Formula, Space group, Functional, Result
YbCu2, #74, r²SCAN, average self-force constant of Yb 84 N/m; average self-force constant of Cu 76 N/m
CaMg2MoN4, #31, r²SCAN, highest polar longitudinal optical phonon frequency 901 cm-1